DFT results

| formula | symmetry | system | experiment | theory | remark | result |
|---|---|---|---|---|---|---|
| Sc2SiTe | No. 166 | +2% biaxial strain in the (10-10) plane, other dimensions held | - | AM05 | - | calculated band gap 0.00 eV |
| vanadium diantimonide | No. 140 | -2% biaxial strain in the (110) plane | - | DFT (PBEsol) | - | density of states within about 0.2 eV of the Fermi level 0.788 states/eV per atom; energy relative to the unstrained cell 12.09 meV/atom; mean in-plane stress, positive in tension -5.261 GPa |
| Ba2YS3 | P-3m1 | - | - | AM05 | - | volume 27.3 Å³ per atom |
| LuInGa | No. 187 | - | - | hybrid DFT (HSE06) | without LO-TO splitting | highest zone-center phonon frequency 179 cm⁻¹ |
| InScAl3N5 | No. 160 | +1.2% uniaxial strain along [0001] | - | MACE-MPA-0 (machine-learned potential) | - | volume 12.6 Å³ per atom |
| AgSb | No. 141 | - | - | DFT (PBEsol) | - | volume 21.6 Å³ per atom |
| Cd2InBiO6 | No. 146 | - | - | hybrid DFT (HSE06) | - | volume 13.2 Å³ per atom |
| MgY2Rh2 | No. 71 | at 3 GPa | - | DFT (PBEsol) | - | density of states within about 0.2 eV of the Fermi level 0.529 states/eV per atom |
| CaNi2AgZn2 | No. 164 | on the lattice of CaAu2AgZn2 | - | HSE03 | without LO-TO splitting | highest zone-center phonon frequency 183 cm⁻¹ |
| Be4SO3 | No. 38 | - | - | DFT (r2SCAN) | - | longest distance from Be to its first shell of neighbours 1.794 Å |
| CsRbPbZn2S4 | Cm | - | - | PET-OMAD-S (machine-learned potential) | - | bulk modulus 29 GPa |
| TiAgZn2 | No. 225 | - | - | DFT-LDA | - | lowest optical phonon at the zone centre (negative if imaginary) 165.2 cm⁻¹ |
| KRb3Ag4Se4 | No. 107 | - | - | DFT (r2SCAN) | - | volume 27.8 Å³ per atom |
| cadmium gallium sulfide | No. 82 | on the lattice of ZnGa2S4 | unstrained CdGa2S4 (I-4): band gap = 3.44 eV (single crystal, photoelectric measurements) | GLLB-SC | - | calculated band gap 3.91 eV |
| BaInPdCd | No. 160 | - | - | MACE-MPA-0 (machine-learned potential) | - | lowest optical phonon at the zone centre (negative if imaginary) 53.13 cm⁻¹ |
| Cu4TiS4 | No. 121 | - | - | DFT (r2SCAN) | - | volume 17.2 Å³ per atom |
| M-type lutetium orthotantalate | No. 15 | - | - | DFT (r2SCAN) | - | mean distance from the Lu site to its 8 nearest neighbours 2.320 Å |
| SrCaMg4P2As2 | No. 8 | - | - | DFT (PBEsol) | - | mean electronic relative permittivity 8.557; long-wavelength refractive index (mean over directions) 2.925 |
| Mg2Sc2Ni | No. 69 | - | - | HSE12s | - | calculated band gap 0.00 eV |
| HgSbAs | No. 156 | - | - | optB86b-vdW | - | volume 26.5 Å³ per atom |
| BiAsSeTe2 | R-3m | on the lattice of BiSbSeTe2 | - | HISS+SOC | - | calculated smallest direct gap 0.299 eV |
| ZrPb2 | No. 63 | - | - | SOGGA | - | density of states within about 0.2 eV of the Fermi level 0.366 states/eV per atom |
| Ir3Co | No. 221 | - | - | LDA+SOC | - | density of states within about 0.2 eV of the Fermi level 1.358 states/eV per atom |
| LaInZnSn | Pmmm | - | - | DFT (PBEsol) | without LO-TO splitting | highest zone-center phonon frequency 162 cm⁻¹ |